Computed values

Task: estimate the r2SCAN result for orthorhombic ZrPd₂Pt₅ (Fmmm).
Answer: R at λ = 450 nm 65 %, R at λ = 550 nm 69 %, R at λ = 633 nm 68 % and R at λ = 650 nm 68 %

Task: estimate the r²SCAN+U result for Li4CuP6O18 (P1).
Answer: opposite-spin valence band edge below the VBM 0.01 eV and onset of opposite-spin states above the bottom of the conduction band 3.48 eV